With HSE06, we obtain for ordered Sr0.75Ca0.25Br2 (I4/mmm, tetragonal) a density of 3.942 g/cm³, a mean distance to the nearest neighbour of 3.149 Å, a lattice constant a of 7.350 Å, a lattice constant c of 14.70 Å and a mean distance from the Br site to its 10 nearest neighbours of 3.478 Å.